PBEsol+SOC gives F6FeMg (space group No. 148) (+2.4% biaxial strain parallel to (0001)) a density of states within about 0.2 eV of the Fermi level of 0.586 states/eV per atom, a largest spin moment on one atom of 3.246 μB and a largest orbital moment on one atom, in size of 0.003 μB.
LAK predicts that AlCuNi2 (space group No. 123) has a density of states within about 0.2 eV of the Fermi level of 0.269 states/eV per atom.
PBEsol+SOC gives BCRh6Sm2 (space group No. 225) a density of states within about 0.2 eV of the Fermi level of 2.274 states/eV per atom, a largest spin moment on one atom of 5.144 μB and a largest orbital moment on one atom, in size of 2.146 μB.
WC predicts that Ni3Sb (space group No. 194) has a density of states within about 0.2 eV of the Fermi level of 0.787 states/eV per atom.
LDA gives LaPtSi (space group No. 109) (-0.5% biaxial strain parallel to (001)) a density of states within about 0.2 eV of the Fermi level of 0.648 states/eV per atom, an energy relative to the unstrained cell of 0.583 meV/atom and a mean in-plane stress, positive in tension of -0.786 GPa.
BLYP gives Ti4TaCu3 (space group P4/mmm) a density of states within about 0.2 eV of the Fermi level of 1.361 states/eV per atom.
HSE06 predicts that Ag2AlCaS4 (space group No. 121) (remark: doubtful: the average over energy may be far from the value at the Fermi level itself, and can even change the other way) has a density of states within about 0.2 eV of the Fermi level of 0.285 states/eV per atom.
PBEsol predicts that Ba2Cu3 (space group No. 166) has a density of states within about 0.2 eV of the Fermi level of 0.477 states/eV per atom, a shear modulus (Hill average) of 15.10 GPa, a Young's modulus (Hill average) of 39.38 GPa, an elastic constant C11 of 55.29 GPa, an elastic constant C12 of 25.69 GPa and an elastic constant C13 of 24.31 GPa.
SCAN predicts that AlCo2Ge2 (space group No. 164) has a density of states within about 0.2 eV of the Fermi level of 0.362 states/eV per atom.
HSE06 gives BaCu2Sb2 (space group No. 129) a density of states within about 0.2 eV of the Fermi level of 0.289 states/eV per atom.
HSE06 predicts that In3S2Se2 (space group No. 12) (-4.5% biaxial strain parallel to (001)) has a density of states within about 0.2 eV of the Fermi level of 0.176 states/eV per atom, an energy relative to the unstrained cell of 32.85 meV/atom and a mean in-plane stress, positive in tension of -5.050 GPa.
PBEsol predicts that Cr3MnTa2 (space group No. 166) (same cell size and shape as Ta2V3Mn) has a density of states within about 0.2 eV of the Fermi level of 1.573 states/eV per atom.
PBEsol gives ordered CGe0.5Si0.5 (space group No. 156) a density of states within about 0.2 eV of the Fermi level of 0.207 states/eV per atom.
PBEsol gives Rh3W2Zn (space group No. 123) a density of states within about 0.2 eV of the Fermi level of 0.512 states/eV per atom, a shear modulus (Hill average) of 135.1 GPa, a Young's modulus (Hill average) of 346.5 GPa, an elastic constant C11 of 514.4 GPa, an elastic constant C12 of 121.2 GPa and an elastic constant C13 of 192.5 GPa.
HSE03 gives C2Ge2Mo3Ti (space group No. 156) (remark: doubtful) a density of states within about 0.2 eV of the Fermi level of 0.372 states/eV per atom.
r2SCAN predicts that CdGaZr4 (space group No. 97) (+2% strain along [110], no Poisson relaxation) has a density of states within about 0.2 eV of the Fermi level of 1.052 states/eV per atom, an energy relative to the unstrained cell of 4.013 meV/atom and a uniaxial stress, positive in tension of 3.005 GPa.
r2SCAN gives NiPdSn4 (space group No. 166) (same cell size and shape as CoNiSn4) a density of states within about 0.2 eV of the Fermi level of 0.338 states/eV per atom.
PBEsol predicts that Rb (space group No. 70) has a density of states within about 0.2 eV of the Fermi level of 0.871 states/eV per atom, a mean Fermi velocity of 6.287 10⁵ m/s and an energy relative to the bcc structure of 60.05 meV/atom.
PBEsol+SOC predicts that ordered SrHf0.5Zr0.5P2 (space group No. 10) has a density of states within about 0.2 eV of the Fermi level of 0.152 states/eV per atom.
PBEsol predicts that NbS (space group No. 194) (wurtzite starting geometry) (remark: doubtful) has a density of states within about 0.2 eV of the Fermi level of 1.071 states/eV per atom.
MS-PBEl gives 3R-S2Ta (+2% biaxial strain parallel to (0001), zero out-of-plane strain) a density of states within about 0.2 eV of the Fermi level of 0.803 states/eV per atom and a mean Fermi velocity of 2.503 10⁵ m/s.
r2SCAN gives Ti4GaSn (space group C2/m) a density of states within about 0.2 eV of the Fermi level of 0.588 states/eV per atom, a Drude plasma energy (mean over directions) of 3.389 eV and a resistivity times mean free path, ρλ (mean over directions) of 17.36 10⁻¹⁶ Ω m².
PBEsol gives GeNbPd (space group No. 186) (same cell size and shape as HfPdGe) a density of states within about 0.2 eV of the Fermi level of 0.937 states/eV per atom, a Drude plasma energy (mean over directions) of 2.300 eV, a Drude plasma energy (in the basal plane) of 1.754 eV, a Drude plasma energy (along c) of 3.118 eV, a resistivity times mean free path, ρλ (mean over directions) of 19.93 10⁻¹⁶ Ω m² and a resistivity times mean free path, ρλ (in the basal plane) of 27.82 10⁻¹⁶ Ω m².
v2-sregTM predicts that NiAs-type ScTe (space group No. 194) (uniaxial strain ε = -1% along [1-100]) has a density of states within about 0.2 eV of the Fermi level of 0.810 states/eV per atom and a mean Fermi velocity of 2.972 10⁵ m/s.
PBEsol predicts that CrSn2 (space group I4/mmm) has a density of states within about 0.2 eV of the Fermi level of 0.447 states/eV per atom, a mean Fermi velocity of 1.844 10⁵ m/s, a shear modulus (Hill average) of 65.43 GPa, a Young's modulus (Hill average) of 164.9 GPa, an elastic constant C11 of 181.5 GPa and an elastic constant C12 of 86.06 GPa.
r2SCAN gives Ca2HfZrSbP3 (space group Pm) (+1% biaxial strain in the (001) plane) a density of states within about 0.2 eV of the Fermi level of 0.133 states/eV per atom, an energy relative to the unstrained cell of 1.990 meV/atom and a mean in-plane stress, positive in tension of 1.378 GPa.
PBEsol predicts that orthorhombic IrV (uniaxial strain ε = -1.2% along [010]) has a density of states within about 0.2 eV of the Fermi level of 0.670 states/eV per atom, a mean Fermi velocity of 2.876 10⁵ m/s, an energy relative to the unstrained cell of 1.741 meV/atom and a uniaxial stress, positive in tension of -3.367 GPa.
WC predicts that YPd2AlGa2 (space group P-3m1) (on the lattice of YPd2ZnGa2) has a density of states within about 0.2 eV of the Fermi level of 0.476 states/eV per atom.
r2SCAN-L gives ordered Mg2PdGa0.5Al0.5 (space group No. 187) a density of states within about 0.2 eV of the Fermi level of 0.309 states/eV per atom.
M11-L predicts that Ag2Zn (space group No. 139) (+2.4% biaxial strain parallel to (100), zero out-of-plane strain) has a density of states within about 0.2 eV of the Fermi level of 0.300 states/eV per atom and a mean Fermi velocity of 11.14 10⁵ m/s.
HSE06 predicts that BaGaPdSr (space group No. 160) (at a pressure of 6 GPa) has a density of states within about 0.2 eV of the Fermi level of 0.638 states/eV per atom and a mean Fermi velocity of 3.905 10⁵ m/s.
WC predicts that Al2B4Hf3 (space group No. 155) has a density of states within about 0.2 eV of the Fermi level of 0.134 states/eV per atom.